{"compound": "ordered La₃GeTe₁.₅S₀.₅", "space_group": "No. 2", "system": "neutral vacancy on the La sublattice (next to 3 Ge and 3 Te), 36-site supercell", "method": "WC", "mean density of states in a window of roughly ±0.4 eV centred on E_F [states/eV per atom]": 0.398}
{"compound": "ordered Ga₃.₅Al₃.₅O₆F", "space_group": "No. 2", "system": "middle dopant pair", "method": "DFT-HSE06", "mean density of states in a window of roughly ±0.4 eV centred on E_F [states/eV per atom]": 0.083}
{"compound": "Zr₃Fe₂Rh intermetallic", "space_group": "No. 123", "method": "DFT-HSE06", "mean density of states in a window of roughly ±0.4 eV centred on E_F [states/eV per atom]": 0.505, "spin polarization near the Fermi level [%]": -4.23, "maximum spin magnetic moment on a single atom [Bohr magnetons]": 2.568}
{"compound": "titanium chromium molybdenum carbide (Ti₂CrMoC₄)", "space_group": "No. 2", "method": "HISS", "mean density of states in a window of roughly ±0.4 eV centred on E_F [states/eV per atom]": 0.151, "maximum spin magnetic moment on a single atom [Bohr magnetons]": 2.446}